Calculated properties

Crystal, Symmetry, System, Functional, Lattice strain perpendicular to the (0001) planes [%]
ZrTiS4, P-3m1, "biaxial ε∥ = +1%, (0001) plane", PBE+D3(BJ), -0.373
In2GaP3, P3m1, "biaxial ε∥ = +0.5%, (0001) plane", PBEsol, -0.278
manganese monosulfide, R-3m, "biaxial ε∥ = -1.5%, (0001) plane", PBE, 1.270
Ta2Nb3C5, R-3m, +0.5% biaxial strain in the (0001) plane, PBE, -0.354
MgZnO2, P3m1, "biaxial ε∥ = +1.5%, (0001) plane", PBE, -1.637
wurtzite zinc telluride, P6_3mc, "biaxial ε∥ = +1.6%, (0001) plane", PBE, -0.781
δ-molybdenum mononitride, P6_3mc, "biaxial ε∥ = -1%, (0001) plane", PBEsol, 0.605
w-indium mononitride, -, "biaxial ε∥ = +0.75%, (0001) plane", PBEsol, -0.608
WAlN2, P3m1, +2.4% biaxial strain in the (0001) plane, r2SCAN, -1.327
calcite-type gallium orthoborate, -, "biaxial ε∥ = +2.4%, (0001) plane", r2SCAN, -1.785
MoReS2Se2, P-6m2, "biaxial ε∥ = +0.5%, (0001) plane", r2SCAN+D3(BJ), -0.475
Ru9Rh, P-6m2, "biaxial ε∥ = -2.4%, (0001) plane", r2SCAN, 1.345